Simulation summary

formula & space group & case & theory & remark & result \\
\hline
Sc2AlSi2 & P4/mbm & r2SCAN structure & r2SCAN meta-GGA & - & resistivity–mean free path product for transport along a, constant-λ approximation 22.9 ×10⁻¹⁶ Ω m²; ρ₀λ product along c (constant mean free path approximation) 20.6 ×10⁻¹⁶ Ω m²; constant-mean-free-path ρλ (harmonic mean over the three principal axes) 22.1 ×10⁻¹⁶ Ω m² \\
HfO2 & Pca21 & Ru on Hf's site & r2SCAN with HSE06 band edges & - & lowest thermodynamically stable charge state -4 e \\
elementary step SiH$_4$(ads) + Cl(ads) → SiH$_3$(ads) + HCl(ads) on the Si-terminated (10$\bar{1}$2) surface of NbSi$_2$ & - & - & optB88-vdW//rev-vdW-DF2 & the same calculation in rev-vdW-DF2 missed its lab check; only an estimate, as no saddle converged & reaction barrier referenced to the separately adsorbed reactants 1.39 eV \\
H interstitial in an amorphous Ga-Zn mixed oxide (Ga:Zn = 1:2 by moles of metal) & - & N = 156 atoms, sample 5 & r2SCAN + transition-state theory & a learned potential made the glass; the activation energy is too high, to judge by measurements & trap-limited defect diffusivity at 100 °C as log10(D in cm²/s), E$_F$ at the CBM, trapping in charge state -1 -19.5; trap-limited defect diffusivity at 200 °C as log10(D in cm²/s), E$_F$ at the CBM, trapping in charge state -1 -15.9; trap-limited defect diffusivity at 300 °C as log10(D in cm²/s), E$_F$ at the CBM, trapping in charge state -1 -13.5; trap-limited defect diffusivity at 400 °C as log10(D in cm²/s), E$_F$ at the CBM, trapping in charge state -1 -11.7 \\
a-InGaZnO$_4$ & - & In atom (neighbours O at 2.11, 2.16, 2.22 and 2.27 Å; nearest metal In at 3.14 Å; 2.07 Å from the defect) with the most spin in its sphere at an O vacancy (charge +1; the missing O was bonded to 2 In and 2 Zn; nearest metals In at 2.1 Å, Zn at 2.4 Å, In at 2.4 Å, Zn at 2.8 Å and Zn at 3.8 Å) & r2SCAN meta-GGA & not checked against measurements; a learned potential made the glass; it may ionize in a larger cell; this method's Ga and In couplings were 30 to 70% too small in two measured radicals; the isotropic part lacks core polarization; this form is never the stable one in HSE06 & A$_{iso}$(¹¹⁵In) 4211 MHz; smallest-magnitude eigenvalue of the In-115 hyperfine matrix 4168 MHz; middle eigenvalue of the In-115 hyperfine matrix (ordered by magnitude) 4169 MHz; largest-magnitude principal value of the ¹¹⁵In hyperfine tensor 4297 MHz \\
single Al impurity in phosphosilicate glass at 1 P : 8 Si & - & charge state q = +1, lowest-energy site per supercell, averaged over supercells & r2SCAN meta-GGA & the glass is a bond-switching model & electrons lost by Al according to Bader charge analysis 2.60 e; N↑ − N↓ 0 μ_B \\
Al(N(CH3)2)(EtCp) adsorbed on Al/Ni-terminated NiAl(110) & - & - & optB88-vdW//rev-vdW-DF2 & the same calculation in rev-vdW-DF2 missed its lab check & energy of formation from Al(s), CH$_4$(g), NH$_3$(g) and H$_2$(g) 6.11 eV \\
Ir(111)-(2×2)-O (θ = 1/4, fcc sites) & - & Co atom (bonded to 7 C, and to 2 Ir of the surface) of intact adsorbed CoCp(CO)2, θ = 0.98 nm⁻² & RPBE ΔSCF on r2SCAN+rVV10 geometries & its lab check passed, but had no case like this; partly dissociated, with a bond stretched by over 18%; its calibration, in a metal, may not carry over; at best metastable, as a reacted form is lower; a bond of the surface opens; less sure for a transition metal in a compound & binding energy of the Co 2p3/2 photoemission line (zero at the Fermi level, calibrated using one measured line) 778.74 eV \\
SiF$_3$ adsorbate on the (101) surface of α-cristobalite SiO$_2$ with a single silanol coverage of 4.9 per nm² & - & coverage 0.61 per nm², reacted: its Si on 1 O, H came loose from the slab, and in the surface 2 O-H bonds opened and 1 O-H bond formed & ωB97M-V//r2SCAN+rVV10 & the same calculation in r2SCAN+rVV10 missed its lab check; other products may be lower & E$_{ads}$ for reactive adsorption from the gas phase (negative if exothermic) -1.08 eV \\
process SnHCl$_3$(g) + e⁻ → SnCl$_3$(g) + H⁺(g) + 2e⁻ & - & - & r2SCAN-D4//ωB97X-D3(BJ) & not checked against measurements & E$_{th}$ (thermochemical, 0 K) 16.38 eV \\
isolated Kr⁰–W⁰ atom pair & - & state: lowest found, energy reference: free atoms & scalar-relativistic PBE0 & not checked against measurements; lacks spin-orbit coupling, which matters here & interatomic potential at 1.8 Å 8.741 eV; interatomic potential at 2 Å 4.116 eV; interatomic potential at 2.2 Å 2.178 eV; interatomic potential at 2.4 Å 1.061 eV; interatomic potential at 2.6 Å 0.533 eV; interatomic potential at 2.8 Å 0.274 eV \\
the aqueous cleavage of the Si-O bond of Si(OH)3-OHf(OH)3 (a cluster model of a silicate of Hf) by OH⁻ & - & 3 further explicit waters, etchant at 1 mol/L, an alternative to the lowest path found, associative path & r2SCAN-D4/SMD//B3LYP-D4 & this method missed its lab check; the metal has fewer neighbors than in many solids, so may react far more easily than its film; the metal may hold too few waters; forms with a further bridge, which can be much lower, were left out & Gibbs free energy of activation ΔG‡ at 25 °C for the greatest climb from the reactants or any previously reached minimum 76.5 kJ mol⁻¹ \\
InAl$_7$N$_8$ & Cm & Zr-on-Al substitution, alloy with ordered site occupancy, 4b crystallographic site with 4 adjacent nitrogen atoms, 1.90 Å away on average & r2SCAN with HSE06 band edges + a polaron self-interaction correction & less sure for a partly filled d or f shell; the host's gap may be too narrow; this method missed its lab check & charge-state transition level (+/0) referenced to the VBM 3.89 eV; charge-state transition level (+/0) under the CBM 0.64 eV \\
CHCHC(O)CHC(a) → CCHC(O)CHC(a) + H(a) on the Ru(0001) facet & - & - & rev-vdW-DF2 & - & carbon-hydrogen distance in the activated complex (bond being broken) 1.60 Å; magnitude of the imaginary frequency at the transition state in the rigid-slab approximation 802 cm⁻¹; net atomic Bader charges summed over the adsorbate in the transition state -1.33 e; zero-point vibrational energy correction to the forward reaction barrier -0.11 eV \\
β-Si$_3$N$_4$ (0001) slab with 6.0 surface NH$_2$ and 6.0 surface NH per square nanometer & - & etch step (*N)2(*NH)SiF + HCOOH(g) → (*N)2SiF(OCHO)···*NH2 (HCOOH adding across the Si-N back bond (to *NH)), 1.50 nm^2 surface supercell & r2SCAN+rVV10 & this method missed its lab check on barriers; a lower path may exist & intrinsic activation energy (relative to the adsorbed reactant) 1.07 eV; energy of the TS referenced to the separated reactants 0.36 eV; E$_a$,rev (from an intermediate) 0.15 eV \\
gas-phase dissociation TiH(NHMe)3 → Ti(NHMe)3 + H & - & - & PBE0-D3(BJ)//ωB97X-D3(BJ) & not checked against measurements & bond dissociation energy D_0 2.60 eV \\
adsorption system of CH$_3$Cl on hydroxylated Al$_2$O$_3$(0001) (α phase), 15.3 bridging OH nm^-2 & - & molecular adsorption, coverage 0.73 nm⁻² & r2SCAN+rVV10 & - & surface deformation energy 0.03 eV; adsorbate preparation energy 0.00 eV; interaction energy of adsorbate and substrate frozen in their adsorbed geometries -0.42 eV; dispersion component of the adsorption energy from the nonlocal correlation functional -0.16 eV; change in zero-point energy upon adsorption 0.03 eV; highest adsorbate harmonic frequency 3166 cm⁻¹ \\
free-standing (100) slab of polar orthorhombic (Pca21) ZrO$_2$ with 6 cation layers & - & polar axis ∥ c, 2 O_ads (peroxide)/26 Å² on each face & HSE06 on r2SCAN+rVV10 geometries & not checked against measurements; the k-mesh can miss a band edge & average bulk-based EA of the two surfaces 4.38 eV \\
the aqueous cleavage of the Si-Si bond of Si(OH)3-SiH3 (a cluster model of silicon) by acid hydrolysis with H3O⁺ & - & 3 further explicit waters, etchant at 1 mol/L, associative path & LC-ωPBE-D3(BJ)/SMD//B3LYP-D4 & this method missed its lab check; the change with temperature is unreliable; probably too high, as the hydronium must stay beside the bond & log10 of the Eyring rate constant per bond (s⁻¹) at 80 °C and 1 M etchant -11.8; log10 of the Eyring rate constant per bond (s⁻¹) at 160 °C and 1 M etchant -9.1 \\
vacancy of O at the 180° domain wall on (11-20) in R3c LiNbO3 & - & Y-type wall, q = +2, defect at (0.875, 0.25, 0.625) in the rhombohedral cell of the paraelectric parent, 82 Å² of wall per defect & r2SCAN on r2SCAN+rVV10 geometries & not checked against measurements; uncorrected for its images' field, which can attract the wall & defect binding energy at the domain wall, where positive values favour binding 0.144 eV; absolute energy difference between the two domains 0.001 eV \\
HfZrO$_4$ (HZO) & Pc & H interstitial next to the H interstitial, polar orthorhombic phase, Hf and Zr in alternate (001) planes, charge -2, atom: Hf with 1 H at 2.02 Å and 7 O at 2.06 to 2.26 Å, 2.0 Å from the defect & r2SCAN meta-GGA & - & net Bader charge on Hf in the ground state 2.59 e; change in Hf Bader charge relative to the perfect crystal -0.07 e \\
Si (silicon) & Fd$\bar{3}$m & Ga replacing Si at the coherent twin interface with (111) twin plane, q = 0, including its carrier, as in heavily doped material & r2SCAN (VASP) & not checked against measurements & ΔE$_{seg}$ (site adjacent to the fault plane, nearest position, negative = segregation favored) -0.061 eV \\
AlN & P63mc & wurtzite structure, in compression along [0001], other stresses relaxed & r2SCAN meta-GGA & - & deformation energy (0.8% compressive strain) 0.7 meV atom⁻¹; deformation energy (2% compressive strain) 4.4 meV atom⁻¹; deformation energy (4% compressive strain) 16.9 meV atom⁻¹; deformation energy (6% compressive strain) 36.1 meV atom⁻¹; deformation energy (8% compressive strain) 59.5 meV atom⁻¹; deformation energy (8.6% compressive strain) 67.4 meV atom⁻¹ \\
NiSi & Pnma & Cl trapped at a vacancy of Ni, Cl next to 5 Ni and 1 Si, one Si atom moved from its own site to a site of Ni, including the vacancy's formation, Cl taken from HCl with release of H2, removed Ni referred to the pure element & r2SCAN+rVV10 on rescaled r2SCAN geometries & not checked against measurements & energy of solution ΔE$_{sol}$ (ZPE not included) 5.52 eV; solution energy E$_{sol}$ with r²SCAN ZPE 5.52 eV \\